Crystal; Space group; Case; expt.; Functional; Remark; Result
Co1 Ga4 Ge2 Lu2; No. 139; -; -; r2SCAN meta-GGA; -; "D_calc 8.70 g/cm³; decomposition energy (negative if stable) -17 meV per atom; cohesive energy E_c 4.15 eV atom⁻¹; density of states at the Fermi level 0.21 per eV per atom"
As1 C2 Ti3; No. 194; -; -; r2SCAN meta-GGA; -; "elastic shear modulus 99 GPa; elastic modulus 256 GPa"
Bi2Se3 (dibismuth triselenide); No. 12; point defect H_i; -; the study of a defect in DD-RSH-CAM (with r2SCAN+rVV10's lattice and size correction); -; formation energy of interstitial H⁺ with the Fermi level at the valence band maximum (DD-RSH-CAM, H2 gas reference) 0.04 eV
Nb3VO8; Cmmm; -; -; r2SCAN+U; -; mean atomic volume 12 Å^3/atom
C5H4O3N2S2; No. 2; -; -; r2SCAN+rVV10; no self-trapped carrier was found; STH binding energy 0.00 eV
ferroelectric lithium metaniobate; No. 161; -; optical gap = 3.8 eV (single crystal, approximate, absorption edge at 330 nm), smallest direct gap = 3.8 eV (single crystal, optical absorption); QSGW with the vertex; -; "quasiparticle band gap from QSGW including vertex corrections 6.14 eV; E_g^dir (QSGW + vertex) 6.19 eV"
Ac2 I2 Pb1; No. 164; -; -; r2SCAN+rVV10; -; formation energy -1.4 eV atom⁻¹
GeSiTe3; C2/c; -; -; r2SCAN+rVV10; -; formation energy 0.0 eV atom⁻¹
pyrite-type GeN2; No. 205; point defect Ga_Ge; -; derived from HSE06 and from a hydrogen-like model (on r2SCAN's band mass); -; impurity acceptor level depth, measured from the closest band edge 0.05 eV
WMo3; Fm-3m; (211) surface; -; r2SCAN meta-GGA; -; work function φ 4.1 eV
LiCa2NiN2; Pmmm; -; -; r2SCAN meta-GGA; -; "D_calc 3.18 g/cm³; decomposition energy (negative if stable) -11 meV per atom; cohesive energy E_c 4.11 eV atom⁻¹"
Ag11 Ca1 F72 V12; No. 12; -; -; r2SCAN meta-GGA; -; formation energy -2.6 eV atom⁻¹
Fe6CoGe; P4/mmm; (112) surface; -; RPBE; on (112), O next to Fe, H to Co and Fe; DFT-RPBE energy of side-by-side H2O dissociation products -1.14 eV
Be1 Cd4 S5; No. 82; -; -; G₀W₀@r2SCAN; -; bandgap calculated with G0W0 2.96 eV
Zr(HPO3)2 (zirconium phosphite); No. 164; -; -; r2SCAN+D4; -; bulk modulus K 41 GPa
TaVMo2B4; Amm2; -; -; r2SCAN meta-GGA; -; mean atomic volume 10 Å^3/atom